1. ScGa3O6 in R3: PBE average electron effective mass 0.31 m_e
2. WSTe in #164, (0001) biaxial strain, ε = -1.5%: PBE+D3(BJ) strain perpendicular to the (0001) plane 0.574 %
3. GaZnNi$_{2}$ in #25, uniaxial strain ε = +1.5% along [001]: PBE lattice parameter a 2.880 Å, b lattice parameter 5.792 Å, lattice parameter c 8.831 Å, mass per unit volume 8.536 g/cm3, mean NN distance 2.498 Å, minimum distance from Ga to its nearest neighbors 2.480 Å
4. SnEuNAs in #156: r²SCAN (remark: doubtful) density of states N(E) averaged over approximately E$_{F}$ ± 0.2 eV 0.669 states/eV per atom, spin polarization near the Fermi level 6.89 %
5. RuSc$_{2}$LaO$_{6}$ in #146: MACE-MPA-0+D3(BJ) (machine-learned potential) atomic volume 12.6 Å3/atom
6. GaIn$_{4}$As$_{2}$Sb$_{3}$ in #160, (001) biaxial strain, ε = +2%: PET-OMat-S (machine-learned potential) atomic volume 33.6 Å3/atom
7. CaK$_{2}$H$_{2}$Cl$_{2}$ in #123: r2SCAN+D3(BJ) m$_{h}$* (harmonic average over directions) 1.747 m_e
8. L10 FePd in P4/mmm: PBEsol atomic volume 13.2 Å3/atom
9. W$_{2}$TaCN$_{2}$ in #187: PET-OMAD-S (machine-learned potential) modulus of rigidity (Hill average) 207.2 GPa, modulus of elasticity (Hill average) 521.7 GPa, elastic tensor component C$_{11}$ 602.1 GPa, elastic tensor component C$_{12}$ 211.6 GPa, elastic tensor component C$_{13}$ 222.4 GPa, elastic tensor component C$_{33}$ 743.1 GPa
10. Al$_{8}$P$_{2}$As$_{3}$Sb$_{3}$ in #156, uniaxial strain ε = -1.2% along [0001]: HSE06@PBE calculated bandgap 0.79 eV
11. BaCl$_{2}$ in #225, constrained to the SrCl$_{2}$ lattice: SevenNet-0 (machine-learned potential) polycrystalline longitudinal elastic wave velocity v$_{l}$ 4.398 km/s, transverse acoustic velocity v$_{T}$ in polycrystalline form 1.798 km/s, elastic-constant Debye temperature T$_{D}$ 196.7 K
12. ordered InP$_{0.5}$As$_{0.5}$ in #115: PBE atomic volume 27.8 Å3/atom
13. SnHfS$_{4}$ in #10, (100) biaxial strain, ε = +1.5%: PBE+D3(BJ) lattice parameter a 5.700 Å, b lattice parameter 3.679 Å, lattice parameter c 6.453 Å, mass per unit volume 5.223 g/cm3, mean NN distance 2.560 Å, minimum distance from S to its nearest neighbors 2.548 Å
14. ordered Si$_{0.5}$Ge$_{0.5}$ in #119: GLLB-SC m$_{h}$* (harmonic average over directions) 0.163 m_e
15. Ti3Pd4NiSi8 in Pm: LDA density of states N(E) averaged over approximately E$_{F}$ ± 0.4 eV 0.441 states/eV per atom
16. SnTiPbSrO$_{6}$ in #99: HSE06 calculated bandgap 3.24 eV